DFT results

Task: estimate the r2SCAN result for an O atom (bonded to 1 In, 1 Ga and 1 Zn; 3.86 Å from the defect) at an O vacancy holding one H (charge +1; as H on metal; the missing O was bonded to 1 In, 1 Ga and 1 Zn; nearest metals Ga at 1.6 Å, In at 2.1 Å, Zn at 2.4 Å, Zn at 3.2 Å and Zn at 3.3 Å) in amorphous oxide with a metal composition of In:Ga:Zn = 1:1:2 (remark: not checked against measurements; a learned potential made the glass; without the cell's charged background, about 0.2 eV higher per unit of positive charge; with the core hole its sign may differ).
Answer: initial-state O 1s core-level binding energy shift relative to the O average in the defect-free film -0.09 eV and ΔE_B(O 1s, initial state) with respect to the same site in the defect-free cell 0.07 eV